DFT results

| Compound | System | Method | Remark | Result |
|---|---|---|---|---|
| MoO2Br2 adsorbed on Mo(321) precovered with 5.4 Si per nm² | 1.11 nm² cell | rev-vdW-DF2 | it may split as it lands | adsorbate net charge from Bader charge analysis -2.55 e; Δφ on adsorption 0.09 eV; upper end of the adsorbate's harmonic vibrational spectrum 582 1/cm |
| IrF6 adsorbed on F-precovered Ir(211) with 11.0 F atoms per nm² | cell cross-section 1.09 nm^2 | rev-vdW-DF2 | the layer rearranges into a higher form than its reference, and a lower one may exist | adsorbate net charge from Bader charge analysis -0.78 e; Δφ on adsorption 0.53 eV; upper end of the adsorbate's harmonic vibrational spectrum 662 1/cm |
| Ni(EtCp)2 adsorbed on Ni/Si-terminated NiSi(111) precovered with 3.9 I per nm² | 1.54 nm² cell | rev-vdW-DF2 | - | adsorbate net charge from Bader charge analysis -0.85 e; Δφ on adsorption -0.43 eV; upper end of the adsorbate's harmonic vibrational spectrum 3154 1/cm |
| octafluorocyclobutane adsorbed on amorphous HfO2 with 6.7 F per nm² | undissociated, 0.84 molecules/nm² | r2SCAN+rVV10 | one small patch, and a learned potential made the glass; the surface is metastable, as it has a lower form | Q_Bader(adsorbate), net -0.03 e; VL shift upon adsorption -0.37 eV |
| H2 adsorbed on F-precovered Ru(0001) with 11.8 F atoms per nm² | cell cross-section 1.02 nm^2 | rev-vdW-DF2 | - | adsorbate net charge from Bader charge analysis 0.01 e; Δφ on adsorption -0.01 eV; upper end of the adsorbate's harmonic vibrational spectrum 4289 1/cm |
| SiH2Cl on CoSi2(111) with Si termination and an Cl precoverage of 9.9 per nm² | cell cross-section 1.12 nm^2 | rev-vdW-DF2 | the surface itself rearranges; the layer has a lower arrangement that the search missed; may include a further rebuilding of the surface | adsorbate net charge from Bader charge analysis 0.12 e; Δφ on adsorption -0.01 eV; upper end of the adsorbate's harmonic vibrational spectrum 2212 1/cm |
| adsorbed CHCHCHCCHCH on Rh(100) | - | rev-vdW-DF2 | - | adsorbate net charge from Bader charge analysis -0.58 e; work function change upon adsorption at one adsorbate per 1.16 nm² -0.70 eV; upper end of the adsorbate's harmonic vibrational spectrum 3013 1/cm |
| SiH4 adsorbed on Si-terminated NiSi2(111) precovered with 9.5 Cl per nm² | 1.15 nm² cell | rev-vdW-DF2 | the surface itself rearranges | adsorbate net charge from Bader charge analysis 0.01 e; Δφ on adsorption 0.00 eV; upper end of the adsorbate's harmonic vibrational spectrum 2184 1/cm |
| SiH2CH3 adsorbed on the silicon-terminated (112) face of tetragonal MoSi2 already covered with 6.5 bromine atoms per square nanometer | cell cross-section 1.24 nm^2 | rev-vdW-DF2 | the surface itself rearranges; the layer rearranges into a higher form than its reference, and a lower one may exist; the layer has a lower arrangement that the search missed | adsorbate net charge from Bader charge analysis 0.22 e; Δφ on adsorption -0.38 eV; upper end of the adsorbate's harmonic vibrational spectrum 3041 1/cm |